Simulation summary

DFT-PBEsol run on rock-salt niobium monocarbide finished: bulk modulus B = 322 GPa; vs lab value: bulk modulus = 320 GPa (298 K, isothermal)